DFT results

compound, space group, case, functional, remark, result, experiment
Ba2TlNbO6, R-3, "+1.6% uniaxial strain along [0001], other dimensions held", HSE06, -, mean electron mass 0.34 m_e, -
Ge₃Si₆C, #44, -, PET-OMAD-S (machine-learned potential), -, energy of formation 0.19 eV/atom, -
WPt₇, #225, -, PBEsol, -, volume 15.1 Å³/atom, -
Ca₃EuBi₁₆, #44, -, PBE+U, -, lattice constant a 5.254 Å; lattice constant b 13.77 Å; lattice constant c 17.84 Å, -
Zn₂V₂Se₃S₃, #6, -, HSE06, -, largest spin moment on one atom 1.502 μB, -
Co6N, P-31m, spins alternating (0001) planes, r²SCAN, doubtful: it includes the strain energy of another functional's geometry, energy relative to the ferromagnetic start 261.9 meV per Co atom, -
Y₃TaS₇, #63, -, r²SCAN, doubtful, mean electron mass 0.43 m_e, -
D022 VPt₃, -, -, r²SCAN, -, density of states within about 0.2 eV of the Fermi level 0.763 states/eV per atom; mean Fermi velocity 3.981 10⁵ m/s; spin polarisation near the Fermi level 43.11 %; largest spin moment on one atom 1.295 μB, "VPt3 (phase not stated): ordered moment = 1 μB (for V, 1.7 K, atomically ordered)"
Al₂IBr, #12, on the lattice of Ga2IBr, rev-vdW-DF2, -, mean distance to the nearest neighbour 2.580 Å; mean distance from the Al site to its first shell of neighbours 2.523 Å, -
Mn₆ZnGeN₂, #123, -, MACE-MPA-0 (machine-learned potential), -, bulk modulus 126 GPa, -
Hf3S, P6322, -, SevenNet-0 (machine-learned potential), doubtful: it relaxed to a cell whose proportions differ from the given one's by over 8%; without LO-TO splitting, top optical phonon 297 cm-1, -
Mn₄Co₈ZnIn₃, #221, +0.5% biaxial strain in the (110) plane, HSE06, -, density of states within about 0.4 eV of the Fermi level 0.442 states/eV per atom; spin polarisation near the Fermi level -51.93 %; largest spin moment on one atom 3.939 μB, -